| compound | symmetry | system | functional | remark | surface energy σ [J m-2] |
|---|---|---|---|---|---|
| Pb2Pt2Ac | P4/nmm | (111)-oriented surface | r2SCAN | perhaps lowered by a distortion | 0.69 |